Calculated properties

Pt on Si's site in beta-Si3N4 (P63/m) (net spin 1 μB at charge +1 and 0 μB at charge 0) was studied in HISS, where its mass-weighted displacement ΔQ between the charge states (+1/0) equals 1.54 amu^½ Å and its largest displacement of an atom between the charge states (+1/0) equals 0.09 Å.
Within r2SCAN, a substitutional In atom paired with a substitutional Au atom (InSi–AuSi) in Si (total magnetic moment 2 μB for q = 0 and 1 μB for q = -1) (remark: the spin is unsure) is found to have a mass-weighted displacement ΔQ between the charge states (0/-1) of 2.21 amu^½ Å and a largest displacement of an atom between the charge states (0/-1) of 0.12 Å.
Within HSE06, a Cu substitutional on Hf (CuHf) in HfZrO4 (Pc) (total magnetic moment 4 μB for q = +1 and 3 μB for q = 0) (remark: one charge is never the lowest (negative U); the same atoms are lower as another defect; the spin is unsure) is found to have a mass-weighted displacement ΔQ between the charge states (+1/0) of 2.81 amu^½ Å and a largest displacement of an atom between the charge states (+1/0) of 0.14 Å.
Within HISS, an Ag substitutional on Hf (AgHf) in monoclinic HfO2 (net magnetization 1 μB (q = +2), 0 μB (q = +1), metastable geometry for q = +1) is found to have a mass-weighted displacement ΔQ between the charge states (+2/+1) of 3.24 amu^½ Å and a largest displacement of an atom between the charge states (+2/+1) of 0.13 Å.
Sn on In's site next to a vacancy of O in InGaZnO4 (P2/m) (with its cations ordered, on the In site with 6 O neighbours at a mean 2.19 Å and the O site with 1 Ga + 3 In neighbours at a mean 2.15 Å, net spin 0 μB at charge +3 and 1 μB at charge +2, in a metastable form at charge +2) was studied in HSE06 (remark: one charge is never the lowest (negative U); the pair isn't bound at some charges), where its mass-weighted displacement ΔQ between the charge states (+3/+2) equals 7.40 amu^½ Å and its largest displacement of an atom between the charge states (+3/+2) equals 0.63 Å.
Within HSE06, oxygen at an interstitial site near the junction of orthorhombic-phase HfO2(100) and amorphous SiO2 (z = 6.2 Å into a-SiO2 (z = 0 at interface 2), nearest bonded atoms 2 Si at q = 0 and 2 Si at q = -2) (remark: one site in one model; its depth differs with its charge; this method missed its lab check; includes rebonding) is found to have a mass-weighted displacement ΔQ between the charge states (0/-2) of 25.9 amu^½ Å.
A Si self-interstitial (Si(i)) in alpha-quartz SiO2 (P3_221) (total magnetic moment 1 μB for q = +3 and 0 μB for q = +2) was studied in HISS (remark: one charge is never the lowest (negative U); an unsure charge correction), where its mass-weighted displacement ΔQ between the charge states (+3/+2) equals 3.76 amu^½ Å and its largest displacement of an atom between the charge states (+3/+2) equals 0.28 Å.
Interstitial Ru in wurtzite GaN (P63mc) (net spin 0 μB at charge +2 and 1 μB at charge +1) was studied in HISS (remark: one charge is never the lowest (negative U)), where its mass-weighted displacement ΔQ between the charge states (+2/+1) equals 2.47 amu^½ Å and its largest displacement of an atom between the charge states (+2/+1) equals 0.19 Å.
Within HISS, a substitutional Fe atom (FeC) in cubic diamond (C) (total magnetic moment 0 μB for q = 0 and 1 μB for q = -1) is found to have a mass-weighted displacement ΔQ between the charge states (0/-1) of 0.95 amu^½ Å and a largest displacement of an atom between the charge states (0/-1) of 0.10 Å.
An interstitial H atom (H(i)) in 4H-SiC (net magnetization 1 μB (q = 0), 0 μB (q = -1), metastable geometry for q = -1) was studied in r2SCAN (remark: one charge is never the lowest (negative U)), where its mass-weighted displacement ΔQ between the charge states (0/-1) equals 1.05 amu^½ Å and its largest displacement of an atom between the charge states (0/-1) equals 0.12 Å.
A Pd substitutional on Zn (PdZn) in ZnO (total magnetic moment 3 μB for q = +1 and 2 μB for q = 0) was studied in HISS, where its mass-weighted displacement ΔQ between the charge states (+1/0) equals 2.36 amu^½ Å and its largest displacement of an atom between the charge states (+1/0) equals 0.20 Å.
A Ni substitutional on In (NiIn) in bixbyite In2O3 (Ia-3) (6-fold O-coordinated In site, mean distance 2.18 Å, total magnetic moment 1 μB for q = 0 and 2 μB for q = -1) was studied in r2SCAN, where its mass-weighted displacement ΔQ between the charge states (0/-1) equals 2.09 amu^½ Å and its largest displacement of an atom between the charge states (0/-1) equals 0.18 Å.
Within DD-r²SCAN, a Ni substitutional on Al (NiAl) in AlN (total magnetic moment 2 μB for q = -1 and 1 μB for q = -2) is found to have a mass-weighted displacement ΔQ between the charge states (-1/-2) of 1.16 amu^½ Å and a largest displacement of an atom between the charge states (-1/-2) of 0.13 Å.
missing O atom near the interface of a Si4O5N2 film on Si(001) (2.8 Å from interface 1 in a-Si4O5N2, coordinated by 2 Si) was studied in HSE06 (remark: one site in one model; one charge is only metastable; includes a wider rearrangement of the stack; not converged with the cell's size; this method missed its lab check; includes rebonding), where its mass-weighted displacement ΔQ between the charge states (+2/0) equals 13.2 amu^½ Å.
near-interfacial V_O in an amorphous Al2O3/InGaZn4O7 bilayer, both layers amorphous (d = 5.0 Å from interface 1 into a-InGaZn4O7, first shell 1 Ga / 3 Zn) was studied in HSE06 (remark: one site in one model; the glass itself may hold the carrier; includes a wider rearrangement of the stack; a lower structure may be missing; this method missed its lab check; includes rebonding), where its mass-weighted displacement ΔQ between the charge states (+2/0) equals 42.5 amu^½ Å.
Within DD-r²SCAN, Y on Ge's site in diamond-cubic Ge (Fd-3m) (net spin 0 μB at charge +1 and 1 μB at charge 0) (remark: it has rearranged away from the named sites; one charge is never the lowest (negative U)) is found to have a mass-weighted displacement ΔQ between the charge states (+1/0) of 1.13 amu^½ Å and a largest displacement of an atom between the charge states (+1/0) of 0.06 Å.